DFT results

According to r²SCAN+SOC, holes in Sr4Al6CrO16 [I-4m2] has a 600 K Seebeck coefficient when doped to 1e+18 carriers per cubic centimeter of 662 uV/K, a 600 K Seebeck coefficient when doped to 1e+19 carriers per cubic centimeter of 464 uV/K, a 600 K Seebeck coefficient when doped to 1e+20 carriers per cubic centimeter of 270 uV/K and a 600 K Seebeck coefficient when doped to 1e+21 carriers per cubic centimeter of 93 uV/K.